Computed values

crystal  system  theory  remark  result
Si vacancy near the interface of nitrided SiO2 on Si(110)  2.7 Å into Si from interface 1, 4-fold Si-coordinated site  r2SCAN meta-GGA  one site in one model; one charge is only metastable; a nearby site is lower; a lower state of another sort isn't counted; includes a wider rearrangement of the stack; its rebonding leaves an atom further out short of a bond; not converged with the cell's size; the same calculation in HSE06 missed its lab check  thermodynamic transition level ε(+2/+1) relative to the Si valence band maximum -0.25 eV
O vacancy near the interface of HfO$_2$/SiO$_2$ on Si(001)  a-HfO$_2$ region, 0.1 Å from interface 3 (second interface of SiO$_2$ with HfO$_2$), 2-fold Hf, 1-fold Si coordinated  r2SCAN meta-GGA  one site in one model; one charge is only metastable; the same calculation in HSE06 missed its lab check  thermodynamic transition level ε(+1/0) relative to the Si valence band maximum -1.15 eV
N vacancy complexed with added hydrogen near the interface of a Si$_3$N$_4$ film with its Si(001) substrate  depth in a-Si$_3$N$_4$ = 2.1 Å, relative to interface 1  HISS  one site in one model; one charge is only metastable; the passivant doesn't stay bonded at the defect; includes a wider rearrangement of the stack; the defect moves or rebonds away from this site; the same calculation in HSE06 missed its lab check  thermodynamic transition level ε(+2/0) relative to the Si valence band maximum -0.53 eV
interstitial Cl near the Si(001)/Si$_4$O$_5$N$_2$ interface  0.1 Å into Si from interface 2, 1 Si bonds at q = +1, 1 Si bonds at q = -1  r2SCAN meta-GGA  one site in one model; includes a wider rearrangement of the stack; the defect moves or rebonds away from this site; not converged with the cell's size; the same calculation in HSE06 missed its lab check  thermodynamic transition level ε(+1/-1) relative to the Si valence band maximum 0.47 eV
interstitial H near the Si(001)/Al$_2$O$_3$ interface  1.0 Å into the a-Al$_2$O$_3$ layer from interface 2 with the lower (001) face of Si, bonds to 1 O when charged +1, to 1 Si when charged -1  r2SCAN meta-GGA  one site in one model; one charge is only metastable; its rebonding leaves an atom further out short of a bond; its depth differs with its charge; the same calculation in HSE06 missed its lab check  thermodynamic transition level ε(0/-1) relative to the Si valence band maximum -0.48 eV
interstitial H near the interfaces of the ZrO$_2$/SiO$_2$ stack on Si(001)  at 4.9 Å from interface 2 into a-ZrO$_2$ (first SiO$_2$/a-ZrO$_2$ interface), q = +1: bonded to 1 O, q = -1: bonded to 3 Zr  HISS  one site in one model; the same calculation in HSE06 missed its lab check  thermodynamic transition level ε(+1/-1) relative to the Si valence band maximum 0.44 eV
interstitial O near the interfaces of the Hf$_{0.5}$Zr$_{0.5}$O$_2$/SiO$_2$ stack on Si(001)  amorphous SiO$_2$ side, 0.9 Å from Si/SiO$_2$ interface 1 at the upper Si(001) face, +1 charge state bonded to 2 Si, -2 state to 2 Si  HSE06 hybrid DFT  one site in one model; one charge is only metastable; its rebonding leaves an atom further out short of a bond; the defect moves or rebonds away from this site; not converged with the cell's size; its depth differs with its charge; this method missed its lab check  thermodynamic transition level ε(-1/-2) relative to the Si valence band maximum -1.29 eV; distance of the (-1/-2) trap level below E$_C$ of Si 2.41 eV; ε(-1/-2) − E$_{VBM}$, a-SiO$_2$ 2.61 eV; E$_{CBM}$(a-SiO$_2$) − ε(-1/-2) 4.86 eV; ε(-1/-2) − E$_{VBM}$, a-Hf$_{0.5}$Zr$_{0.5}$O$_2$ 1.82 eV; E$_{CBM}$(a-Hf$_{0.5}$Zr$_{0.5}$O$_2$) − ε(-1/-2) 3.49 eV
O vacancy decorated with 2 H atoms in the interfacial region of HfO$_2$ on Si(001)  interface 1 (upper Si(001) against HfO$_2$) + 2.7 Å into a-HfO$_2$  HSE06 hybrid DFT  one site in one model; one charge is only metastable; this method missed its lab check  thermodynamic transition level ε(+2/+1) relative to the Si valence band maximum 2.21 eV; thermodynamic transition level ε(+1/0) relative to the Si valence band maximum -0.30 eV
O vacancy near the interface of Al$_2$O$_3$/SiO$_2$ on Si(001)  Si(001)/a-SiO$_2$, lower interface (#4), 0.9 Å into the SiO$_2$, bonded to 2 Si  HSE06 hybrid DFT  one site in one model; one charge is only metastable; includes a wider rearrangement of the stack; this method missed its lab check  thermodynamic transition level ε(+2/0) relative to the Si valence band maximum -0.79 eV; distance of the (+2/0) trap level below E$_C$ of Si 1.92 eV; ε(+2/0) − E$_{VBM}$, a-Al$_2$O$_3$ 2.38 eV; E$_{CBM}$(a-Al$_2$O$_3$) − ε(+2/0) 3.06 eV; ε(+2/0) − E$_{VBM}$, a-SiO$_2$ 2.87 eV; E$_{CBM}$(a-SiO$_2$) − ε(+2/0) 4.61 eV
Si$_2$N$_2$O/Si(001) interface  Si dangling bond (backed by three Si, a centre of the Pb family) with N in place of the Si near the interface, Si side of interface 1, d = 0.9 Å  r2SCAN meta-GGA  one site in one model; the same calculation in HSE06 missed its lab check  thermodynamic transition level ε(0/-1) relative to the Si valence band maximum 0.42 eV